DFT results

| Compound | Symmetry | Functional | DMC correction to the cohesive energy [eV/atom] |
|---|---|---|---|
| KNaMg2F6 | Fm-3m | diffusion Monte Carlo on cohesion (with LDA's fixed nodes, against r2SCAN) | -0.02 |